Task: estimate the r2SCAN result for an O atom (bonded to 2 Ga and 1 Zn; 3.88 Å from the defect) at interstitial H (charge -1; as H on metal; nearest metals Ga at 1.5 Å, Zn at 2.7 Å, Ga at 2.8 Å, Ga at 3.0 Å and In at 3.0 Å) in low-density a-InGaZnO₄ (ρ = 5.24 g/cm³) (remark: such values missed their lab check; a learned potential made the glass; usually not the lowest form at this charge).
Answer: C_Q(¹⁷O) 4.91 MHz and asymmetry parameter η of the electric field gradient tensor 0.75